Simulation summary

Formula & Case & Theory & Remark & Change in Si 2p binding energy on introducing the defect (initial-state model, 2-atom average for the lower-valued of 2 kinds of site 2.0 Å from the defect centre) [eV] & Defect-induced chemical shift of the silicon 2p binding energy (initial state, one atom, higher-valued of 2 environments at 2.0 Å from the defect centre) [eV] & Defect-induced Si 2p BE shift in the initial-state approximation (one atom, 2.1 Å from the defect center) [eV] & Defect-induced Si 2p core-level binding energy shift (initial-state approximation, mean of 2 atoms at 3.4 Å from the defect centre) [eV] & Defect-induced Si 2p BE shift in the initial-state approximation (one atom, 3.5 Å from the defect center) [eV] & Defect-induced Si 2p BE shift in the initial-state approximation (one atom, 3.6 Å from the defect center) [eV] \\
\hline
SiO2 on Si(001) (model 3) & Si vacancy (charge 0; 4.8 Å into the Si from the interface; nearest its centre are Si at 2.0 Å, Si at 2.0 Å and Si at 2.0 Å) in a stack & PBEsol on HSE06 geometries & atoms' shifts narrowly missed their lab check; one small model of the interface & 0.36 & 0.63 & 0.51 & 0.30 & 0.25 & 0.25 \\